Calculated properties

Calculations on anatase-type SnO2 (I41/amd, No. 141) with r2SCAN yield a calculated density of 6.102 g/cc, an average nearest-neighbour interatomic distance of 2.058 angstrom, a unit cell dimension a of 4.005 angstrom, a unit-cell parameter c of 10.23 angstrom and a minimum nearest-neighbour distance for Sn of 2.058 angstrom. In experiments on SnO2 (cassiterite, P42/mnm), the density is 6.8 g/cm³ (natural mineral, specific gravity).
With r2SCAN, we obtain for O8 Si1 Sn1 Zn4 (I-4, No. 82) a calculated density of 5.133 g/cc, an average nearest-neighbour interatomic distance of 1.836 angstrom, a unit cell dimension a of 7.158 angstrom, a unit-cell parameter c of 6.773 angstrom and an average Sn-site bond length (4 nearest neighbors) of 1.942 angstrom.
With PBE, we obtain for Al2 As3 Sc1 (P-6m2, No. 187) a calculated density of 4.634 g/cc, an average nearest-neighbour interatomic distance of 2.654 angstrom, a unit cell dimension a of 3.785 angstrom, a unit-cell parameter c of 9.348 angstrom and an average As-site bond length (6 nearest neighbors) of 2.686 angstrom.
With PBEsol, we obtain for Al2 Lu1 O6 Y1 (R32, No. 155) a calculated density of 6.897 g/cc, an average nearest-neighbour interatomic distance of 1.950 angstrom, a unit cell dimension a of 5.244 angstrom, a unit-cell parameter c of 12.55 angstrom and an average Lu-site bond length (3 nearest neighbors) of 2.188 angstrom.
With PBE, we obtain for cubic BN ([110] axis strained uniaxially by +2.4%) a calculated density of 3.397 g/cc, an average nearest-neighbour interatomic distance of 1.567 angstrom, a shortest B nearest-neighbour distance of 1.567 angstrom, a maximum distance from B to its first-shell neighbors of 1.592 angstrom and a ⟨ε_⊥⟩ of -0.254 %. As measured, unstrained BN (cubic, zinc blende, F-43m) has a density of 3.4863 g/cm³ (X-ray diffraction).
With PBEsol, we obtain for Hf1 N3 V2 (P-3m1, No. 164) a calculated density of 9.457 g/cc, an average nearest-neighbour interatomic distance of 2.095 angstrom, a unit cell dimension a of 3.013 angstrom, a unit-cell parameter c of 7.202 angstrom and an average V-site bond length (6 nearest neighbors) of 2.078 angstrom.
With PBEsol, we obtain for Bi2 Se4 Sn1 (Cccm, No. 66) a calculated density of 7.096 g/cc, an average nearest-neighbour interatomic distance of 2.911 angstrom, a unit cell dimension a of 8.288 angstrom, a b lattice parameter of 11.61 angstrom and a unit-cell parameter c of 8.291 angstrom.
With PBE+D3(BJ), we obtain for TiSeTe (P3m1) a calculated density of 6.118 g/cc, an average nearest-neighbour interatomic distance of 2.607 angstrom, a unit cell dimension a of 3.579 angstrom, a unit-cell parameter c of 6.227 angstrom and an average Ti-site bond length (6 nearest neighbors) of 2.648 angstrom. In the lab, TiSeTe (CdI2 type, P-3m1) shows a density of 5.79 g/cm³ (X-ray diffraction).
With PBEsol, we obtain for Cu2ZrBi2 (P-3m1) a calculated density of 9.288 g/cc, an average nearest-neighbour interatomic distance of 2.705 angstrom, a unit cell dimension a of 4.345 angstrom, a unit-cell parameter c of 6.959 angstrom and an average Bi-site bond length (7 nearest neighbors) of 2.980 angstrom.
With r2SCAN, we obtain for rock-salt SrSe (Fm-3m, No. 225) a calculated density of 4.473 g/cc, an average nearest-neighbour interatomic distance of 3.139 angstrom, a unit cell dimension a of 6.277 angstrom and an average Sr-site bond length (6 nearest neighbors) of 3.139 angstrom. When SrSe (Fm-3m) is measured, the density is 4.54 g/cm³ and a = 6.243 Å (NaCl type, 298 K).
Calculations on Mn2 Ni3 Pd3 (P4mm, No. 99) with PBEsol yield a calculated density of 9.979 g/cc, an average nearest-neighbour interatomic distance of 2.532 angstrom, a unit cell dimension a of 3.724 angstrom, a unit-cell parameter c of 7.262 angstrom and an average Pd-site bond length (12 nearest neighbors) of 2.663 angstrom.
Calculations on Al1 Cu1 O2 (I-42d, No. 122) with PBE yield a calculated density of 4.461 g/cc, an average nearest-neighbour interatomic distance of 1.879 angstrom, a unit cell dimension a of 4.612 angstrom, a unit-cell parameter c of 8.577 angstrom and an average O-site bond length (4 nearest neighbors) of 1.967 angstrom. Experiment gives Al1 Cu1 O2 (delafossite, R-3m) a density of 5.06 g/cm³.
Calculations on cubic Pb2Sb2O7 with PBE yield a calculated density of 7.990 g/cc, an average nearest-neighbour interatomic distance of 2.135 angstrom, a unit cell dimension a of 10.86 angstrom and an average Sb-site bond length (6 nearest neighbors) of 2.053 angstrom. Experimentally, it has a = 10.4 Å (cubic E8_1).
With r2SCAN, we obtain for Al1 B1 N3 Y1 (P3m1, No. 156) a calculated density of 4.152 g/cc, an average nearest-neighbour interatomic distance of 1.787 angstrom, a unit cell dimension a of 3.146 angstrom, a unit-cell parameter c of 7.875 angstrom and an average Y-site bond length (4 nearest neighbors) of 2.160 angstrom.
With r2SCAN, we obtain for Ge2 O4 S2 Zr1 (P1, No. 1) a calculated density of 3.844 g/cc, an average nearest-neighbour interatomic distance of 1.869 angstrom, a unit cell dimension a of 4.904 angstrom, a b lattice parameter of 5.738 angstrom and a unit-cell parameter c of 5.882 angstrom.
Calculations on Mg1 N2 Si1 (P3m1, No. 156) with PBEsol yield a calculated density of 3.071 g/cc, an average nearest-neighbour interatomic distance of 1.785 angstrom, a unit cell dimension a of 3.086 angstrom, a unit-cell parameter c of 5.272 angstrom and an average Si-site bond length (4 nearest neighbors) of 1.838 angstrom. Experiment gives Mg1 N2 Si1 (Pna21) a density of 3140 kg/m³ (ceramic, 300 K).